DFT results

crystal & symmetry & case & theory & remark & result \\
\hline
Sr2AsCl & R-3m & - & DFT (r2SCAN) & - & lattice constant a 4.513 Å; lattice constant c 21.29 Å \\
orthorhombic HfTi$_2$Pt$_2$NiAl$_3$ & Amm2, #38 & - & DFT-PBEsol & - & volume 15.5 Å³/atom \\
Sc6S5 & C2/m & - & DFT-PBEsol & - & formation energy -1.86 eV/atom \\
(110) tetragonal Sc$_4$AgCu surface & P4/mmm, #123 & film 9.1 angstroms in thickness & hybrid DFT (HSE06) & - & net magnetic moment 0.11 μB/atom \\
Ag2HgSiSSe3 & Cm & Br substituting for S, 1 in 4 & r2SCAN+D3(BJ) & - & substitution energy 0.65 eV \\
Cd2HgTe3 & Pmn21 & (100) surface, 9.2 Å film & hybrid DFT (HSE06) & - & calculated smallest direct gap 1.812 eV \\
(100) tetragonal ZrTaC$_2$ surface & P4/nmm, #129 & film 9.6 angstroms in thickness & hybrid DFT (HSE06) & doubtful & density of states within about 0.2 eV of the Fermi level 0.322 states/eV per atom \\
orthorhombic Sr$_2$CuO$_3$ & Immm, #71 & niobium on the copper site, 1-in-5 replacement & hybrid DFT (HSE06) & - & density of states within about 0.4 eV of the Fermi level 0.111 states/eV per atom \\
tetragonal MgZn$_2$S$_3$ & I$\bar{4}$m2, #119 & - & hybrid DFT (HSE06) & - & calculated widest gap near the Fermi level 3.668 eV; calculated gap between filled and empty levels 3.668 eV \\
Mg2Zn3Al2 & C2/m & (010) surface, 10.2 Å film & optB88-vdW & - & work function 4.43 eV \\
(001) monoclinic CoCu$_2$Al$_8$ surface & C2/m, #12 & film 14.9 angstroms in thickness & DFT (r2SCAN) & - & mean distance to the nearest neighbour 2.433 Å; distance between the film's outermost nuclei 14.02 Å; shortest distance between two atoms 2.297 Å \\
orthorhombic ordered Ta$_{0.125}$Nb$_{0.875}$P & Amm2, #38 & neutral niobium-site vacancy (site 3 of 5), 32-atom cell, μ$_i$ = μ$_i$(pure element) & DFT-PBEsol & - & formation energy 4.77 eV \\
Y8P3Te4Se & R-3m & Zr substituting for Y (next to 3 P and 3 Te), 1 in 16 & hybrid DFT (HSE06) & - & density of states within about 0.4 eV of the Fermi level 0.308 states/eV per atom \\
tetragonal WPd$_6$Zn & P4/mmm, #123 & neutral antisite tungsten on the zinc sublattice, 32-atom supercell & DFT (r2SCAN) & - & density of states within about 0.4 eV of the Fermi level 0.712 states/eV per atom \\
tetragonal BaPtZn$_3$ & I4mm, #107 & - & DFT (r2SCAN) & - & lattice constant a 4.461 Å; lattice constant c 10.72 Å \\
(100) orthorhombic BiF$_3$ surface & Cmcm, #63 & film 9.5 angstroms in thickness & DFT (r2SCAN) & - & surface energy 0.53 J/m2 \\